{"formula": "monoclinic ZrO2", "sg": "No. 14", "case": "Ta_Zr-N_O associate, charge -1, spin 1/2, on the O site with 4 Zr at a mean 2.21 Å, about C1 symmetry, nucleus: Zr with 7 O at 2.05 to 2.29 Å, 3.48 Å from the atom with the most spin", "xc": "PBEsol on HSE06 geometries", "remark": "hardly checked against measurements for such a metal; the isotropic part lacks core polarization", "axial hyperfine parameter b of ⁹¹Zr (defined by A∥ = a + 2b) [MHz]": 0.72}
{"formula": "β-phase Si3N4(0001) with mixed surface termination, 6.0 NH2 plus 6.0 NH per nm²", "case": "etch step (*N)2SiF2 + HF(g) + NH3(g) → (*N)SiF3 + *NH + NH3(g) (HF breaking the Si-N back bond, with NH3 as the proton's relay; once the site has reacted with 1 HF; the site also has a dative bond to *NH2), in-plane supercell area: 1.50 nm2", "xc": "ωB97M-V//r²SCAN+rVV10", "remark": "not checked against measurements; other bonds change too", "lowest reaction energy found among the sites, separated reactants to separated products [eV]": -1.59}
{"formula": "the gas-phase dissociative ionization e⁻ + As(NEtMe)2(OH) → As(NEtMe)(OH) + NEtMe⁺ (rearranged) + 2 e⁻", "xc": "PBE0-D3(BJ)//ωB97X-D3(BJ)", "remark": "not checked against measurements", "thermodynamic threshold energy at 0 K [eV]": 7.70}
{"formula": "N_O with added F near the a-SiO2/a-InGaZnO4 interface", "case": "distance from interface 1 into the amorphous InGaZnO4: 3.0 Å", "xc": "r2SCAN meta-GGA", "remark": "one site in one model; includes a wider rearrangement of the stack; an unsure charge correction; its depth differs with its charge; not checked against measurements", "fluorine binding energy (positive when bound, relative to the free atom) for a charge-conserving reaction at q = +5 [eV]": 0.82, "fluorine binding energy (positive when bound, relative to the free atom) for a charge-conserving reaction at q = +4 [eV]": 5.41, "fluorine binding energy (positive when bound, relative to the free atom) for a charge-conserving reaction at q = +3 [eV]": 4.00, "fluorine binding energy (positive when bound, relative to the free atom) for a charge-conserving reaction at q = +2 [eV]": 4.52, "energy released on binding a free F atom, with the Fermi level at the valence-band maximum of amorphous InGaZnO4 [eV]": 3.06, "E_bind of F (isolated-atom reference, positive = stable against loss of the atom), EF at mid-gap of amorphous InGaZnO4 [eV]": 3.81}
{"formula": "4H-SiC", "case": "Mg_Si-Mg_Si associate, hk configuration on the Si sublattice, M = 2 μB (q = 0) and 3 μB (q = -1), metastable geometry in the 0 charge state", "xc": "HSE06 hybrid DFT", "remark": "may be a broken-symmetry spin state; the spin is unsure; such energies were too low in their lab check", "photon energy of vertical emission on electron capture at charge 0, if radiative [eV]": 2.28, "vertical photoionisation energy for electron release from charge state -1 [eV]": 2.82, "vertical photoluminescence energy for hole capture at charge -1 [eV]": 0.32, "optical ionization energy (vertical) for hole detrapping from charge 0 [eV]": 0.86}
{"formula": "amorphous SiO2 with 4.1 OH per nm²", "case": "surface O atom (bonded to Si, and to Mo of the adsorbate; accepting an H bond from O; 1.0 Å below the adsorbate-free surface's top heavy atom) beside the adsorbed product of the step O-H* + (O)2MoCl3* → (O)3MoCl2* + HCl (earlier: MoCl5 binds at O-H and loses Cl as HCl, then the grafted group loses Cl as HCl to another O-H), coverage 0.69 per nm²", "xc": "PBEsol ΔSCF on r²SCAN+rVV10 geometries", "remark": "its lab check passed, but had no case like this; one small patch, and a learned potential made the glass; the surface is metastable, as it has a lower form; the product may have lower forms", "O 1s binding energy (referenced to the vacuum level of the adsorbate-free surface, calibrated to one measured line) [eV]": 536.81, "oxygen 1s core-electron binding energy shift (ΔCEBE) from the same level in the substrate [eV]": -1.35}
{"formula": "intermediate of the gas-phase protolysis Ti(CH3)2Cp2 + HI → Ti(CH3)Cp2I + CH4", "case": "spin singlet, having only the reactant's Ti-C and the product's H-C among the reacting bonds", "xc": "PBE0-D3(BJ)//ωB97X-D3(BJ)", "remark": "not checked against measurements", "ΔH(298 K) relative to separated reactants [kJ/mol]": -51.7}
{"formula": "cubic Sc2O3", "sg": "No. 206", "case": "V_O-N_O associate, minimum-energy configuration at every charge state", "xc": "r2SCAN meta-GGA", "remark": "the supercell may bias an open shell's anisotropy; not checked against measurements", "lowest eigenvalue of the elastic dipole tensor in charge state 0 (positive for lattice expansion) [eV]": 1.6, "intermediate eigenvalue of the elastic dipole tensor in charge state 0 (positive for lattice expansion) [eV]": 3.0, "highest principal component of the elastic dipole tensor, P_max (charge state 0, positive for expansion of the host) [eV]": 4.8}
{"formula": "cadmoselite (CdSe)", "case": "K_Cd", "xc": "r²SCAN+rVV10 with HSE06 band edges", "remark": "a further charge may be stable; this method missed its lab check", "highest stable charge q [e]": 0.00, "minimum stable charge q_min [e]": -1}
{"formula": "non-crystalline In–Ga–Zn oxide with [In]:[Ga]:[Zn] = 4:1:1", "case": "O atom (of those within 4 Å) whose 1s level changes most at interstitial H (charge -1)", "xc": "LAK on r²SCAN geometries", "remark": "such values missed their lab check; a learned potential made the glass; some sites aren't minima in HSE06; some sites include a lasting rearrangement of the glass; most sites probably have a lower form", "mean absolute nuclear quadrupole coupling constant C_Q of oxygen-17 across 28 sites [MHz]": 3.47, "minimum absolute nuclear quadrupole coupling constant C_Q of oxygen-17 among 28 sites [MHz]": 1.51, "upper end of the range of ¹⁷O C_Q magnitudes across 28 sites [MHz]": 6.11, "SD (1σ) of abs(C_Q) for ¹⁷O over 28 sites [MHz]": 1.47, "average magnitude of C_Q = e²qQ/h for ¹⁷O over the 3 sites with a bonding environment of 2 In and 1 Ga [MHz]": 4.60, "site-averaged ¹⁷O quadrupolar coupling magnitude abs(C_Q) over 3 sites bonded to 2 In, 1 Ga and 1 Zn [MHz]": 2.46}
{"formula": "adsorbed Zr monomer at a type-B step (triangular microfacet) on Cu(111)", "xc": "transition-state theory on r²SCAN+rVV10", "remark": "this method missed its lab check on barriers; the adatom is metastable, as it's lower once it enters or rearranges the surface; only a scale, as the barrier is under 3 kT", "single-path rate of terrace migration by hopping at 25 °C [s⁻¹]": 5.6e+11, "single-path rate of terrace migration by hopping at 100 °C [s⁻¹]": 7.1e+11, "single-path rate of terrace migration by hopping at 250 °C [s⁻¹]": 9.4e+11, "single-path rate of terrace migration by hopping at 400 °C [s⁻¹]": 1.1e+12}
{"formula": "Si2N2O in the amorphous state", "case": "reaction Si-N + HCl → Si-Cl + H-N of one molecule with one Si-N bond, for one typical Si–N bond of length 1.76 Å, Si bound to 1 O and 3 N, departing N bound to 3 Si, Si–N–Si angles of 134° and 139° to this bond", "xc": "r²SCAN+rVV10", "remark": "a learned potential made the glass", "ZPVE contribution to the reactant-complex energy (w.r.t. the infinitely separated molecule and glass) [eV]": 0.07, "transition-state ΔZPE with respect to the free molecule and the bare glass [eV]": 0.00, "zero-point energy correction to the reaction energy (relative to the free gas and the empty glass) [eV]": 0.18}